First-principles data

amorphous Si3N4 with 4.3 NH2 and 4.3 NH per nm², reaction Ru(acac)2(CO)2 → RuC12H14O6* (in which the surface's Si-N bond parts; Ru(acac)2(CO)2 = bis(acetylacetonato)dicarbonylruthenium), 2.33 nm² cell, gas at 10 Pa; transition-state theory on rev-vdW-DF2//r²SCAN+rVV10 (remark: this method missed its lab check on sticking probabilities; its edge-sharing tetrahedra may be unusually reactive; one patch of a glass that a learned potential made; the product can fall back, so it assumes a further step that takes 1 s; the slab has a lower form); log10 of the net rate per site in s⁻¹ at 150 °C, for this reaction in the absence of competing ones -11.3; log10 of the net rate per site in s⁻¹ at 250 °C, for this reaction in the absence of competing ones -11.2; log10 of the net rate per site in s⁻¹ at 350 °C, for this reaction in the absence of competing ones -12.0; log10 of the net rate per site in s⁻¹ at 450 °C, for this reaction in the absence of competing ones -12.6
bare W(110) surface, reaction [C7H5O2]* + HfCl4 → Cl* + [C7H5O2]HfCl3* at a full inhibitor layer of benzoic acid (bound by PhCOOH → C7H5O2* + ½ H2; 2.0 per nm²), surface cell area 1.48 nm², p = 10 Pa; transition-state theory on r²SCAN+rVV10 (remark: not checked against measurements; a higher saddle may lie on the way; from a constrained structure, not a true saddle; the constraint may raise the top; with estimated vibrations); log10(ν / s⁻¹) of the reaction out of the adsorbed state at 250 °C 13.1; log10 of the first-order rate constant for reaction of the adsorbed species, in s⁻¹, at 250 °C 7.4
hydroxylated (0001) surface of hexagonal La2O3 with 10.0 OH groups per nm², tetrakis(dimethylamido)hafnium adsorbed on a full inhibitor layer of aniline (bound by aniline + OH* → C6H6N* + H2O; 3.3 per nm²), cell footprint 1.20 nm²; transition-state theory on optB88-vdW//r²SCAN+rVV10 (remark: not checked against measurements; the slab has a lower form; the surface has many forms, and lower ones may exist; with estimated vibrations); Arrhenius E_a for molecular desorption at 250 °C 0.91 eV; decadic logarithm of the molecular desorption rate constant in s⁻¹ at 150 °C 8.3; decadic logarithm of the molecular desorption rate constant in s⁻¹ at 250 °C 10.4; decadic logarithm of the molecular desorption rate constant in s⁻¹ at 350 °C 11.7
clean TiN (100) facet, H2 adsorbed on a full inhibitor layer of trimethoxy(phenyl)silane (bound by SiPh(OMe)3 → SiC8H11O2* + CH3O*; 1.1 per nm²), surface cell area 1.78 nm², p = 10 Pa; transition-state theory on rev-vdW-DF2//r²SCAN+rVV10 (remark: r2SCAN+rVV10 missed its lab check on layers' densities and losses); log10 of the equilibrium fractional coverage by the intact molecule at 250 °C, ignoring reactions -9.1
amorphous MoO3 with 4.1 OH per nm² (a model of molybdenum's native oxide), carrying the product of Ru(PhEt)(Et-chd) → Ru(PhEt)* + Et-chd, reaction Ru(PhEt)* + H2 → RuH(PhEt)* + H* (with that H on an atom that held the fragment), 1.46 nm² cell, gas at 10 Pa; transition-state theory on HSE06-D3(BJ)//r²SCAN+rVV10 (remark: not checked against measurements; a lower path may exist; a structure isn't fully relaxed; from a constrained structure, not a true saddle; includes a rearrangement of the surface; its electronic state is in doubt; one patch of a glass that a learned potential made; the precursor's own reaction is doubtful; the product can fall back, so it assumes a further step that takes 1 s; with estimated vibrations); log10 of the net rate per site in s⁻¹ at 150 °C, for this reaction in the absence of competing ones -9.3; log10 of the net rate per site in s⁻¹ at 250 °C, for this reaction in the absence of competing ones -9.5; log10 of the net rate per site in s⁻¹ at 350 °C, for this reaction in the absence of competing ones -9.6; log10 of the net rate per site in s⁻¹ at 450 °C, for this reaction in the absence of competing ones -9.7
OH-terminated amorphous SiO2 (4.1 OH nm⁻²), tricarbonyl(trimethylenemethane)ruthenium adsorbed on a full inhibitor layer of (dimethylamino)dimethyl(3,3,3-trifluoropropyl)silane (bound by SiMe2(C2H4CF3)(NMe2) + H* → SiC5H10F3* + C2H7N; 2.1 per nm²), cell footprint 1.45 nm²; r²SCAN+rVV10 (remark: one patch of a glass that a learned potential made; the slab has a lower form); closest H···F contact, H of the molecule to F of an inhibitor 2.37 Å; vertical distance of the precursor's Ru above the undisturbed layer's highest heavy atom -0.2 Å; total Bader charge of the adsorbed molecule 0.00 e
dimerized Si(100)-(2×1) slab bearing one NH2 per dimer along one side of the row and one H per dimer along the other, reaction [C4H9S]* + MoCl5 → Cl* + [C4H9S]MoCl4 at a full inhibitor layer of butanethiol (bound by BuSH + NH2* → C4H9S* + NH3; 3.4 per nm²), surface cell area 1.18 nm², p = 10 Pa; transition-state theory on r²SCAN+rVV10 (remark: not checked against measurements; with estimated vibrations); log10 of the net rate per site in s⁻¹ at 250 °C, for this reaction in the absence of competing ones -7.6; log10 of the net rate per site in s⁻¹ at 400 °C, for this reaction in the absence of competing ones -6.4; log10 of the net rate per site in s⁻¹ at 550 °C, for this reaction in the absence of competing ones -5.6
OH-terminated amorphous Al2O3 (7.2 OH nm⁻²), (cyclopentadienyl)indium adsorbed on a full inhibitor layer of aniline (bound by aniline + OH* → C6H6N* + H2O; 4.5 per nm²), cell footprint 1.11 nm²; transition-state theory on optB88-vdW//r²SCAN+rVV10 (remark: not checked against measurements; one patch of a glass that a learned potential made; the slab has a lower form; with estimated vibrations); decadic logarithm of the molecular desorption rate constant in s⁻¹ at 150 °C 12.2; decadic logarithm of the molecular desorption rate constant in s⁻¹ at 250 °C 13.0
bare Ru(0001) surface, reaction [C3H4F3S]* + Hf(NMe2)4 → NMe2* + [C3H4F3S]Hf(NMe2)3 (Hf(NMe2)4 = tetrakis(dimethylamido)hafnium) at a full inhibitor layer of CF3C2H4SH (bound by CF3C2H4SH → C3H4SF3* + ½ H2; 5.7 per nm²), cell footprint 1.57 nm²; rev-vdW-DF2//r²SCAN+rVV10 (remark: not checked against measurements; a surface atom is drawn up, over an unknown barrier; an inhibitor lifts off the surface, over an unknown barrier; from a constrained structure, not a true saddle); E_TS relative to the separated reactants 7.93 eV; activation barrier relative to the adsorbed state 8.38 eV
bare Cu(111), reaction HfCl4 → HfCl3* + Cl* at a full inhibitor layer of FC6H4NH2 (bound by FC6H4NH2 → C6H5NF* + ½ H2; 5.4 per nm²), less one molecule per cell,, 1.48 nm² cell; rev-vdW-DF2//r²SCAN+rVV10 (remark: not checked against measurements; the inhibitors move aside, over an unknown barrier); final-state energy with products adsorbed, relative to reactants at infinite separation 0.56 eV
w-CoO(0001) with a bridging OH density of 5.7 × 10¹⁴ cm⁻² (Co native oxide model), reaction Ru(tmm)(CO)3 → Ru(tmm)(CO)2* + CO (Ru(tmm)(CO)3 = tricarbonyl(trimethylenemethane)ruthenium) at a full inhibitor layer of 3-hexyne (bound by hexyne + H* → C6H11*; 2.8 per nm²), less one molecule per cell,, cell footprint 1.40 nm²; r²SCAN+rVV10 (remark: not checked against measurements; an unconfirmed saddle); E_TS relative to the separated reactants 1.02 eV; activation barrier relative to the adsorbed state 1.73 eV; change in transition-state energy due to the inhibitor (inhibited − uninhibited, most favorable site on each) 0.33 eV
Ge(100)-(2×1), with one H on each dimer atom, reaction Ge-H* + MoF6 → Ge-F* + MoHF5, 1.28 nm² cell, gas at 10 Pa; transition-state theory on HSE06-D3(BJ)//r²SCAN+rVV10 (remark: not checked against measurements); E_a for desorption of the gaseous product (Arrhenius, 250 °C) 0.66 eV; log10 of the desorption rate constant of the gaseous product in s⁻¹ at 250 °C 11.1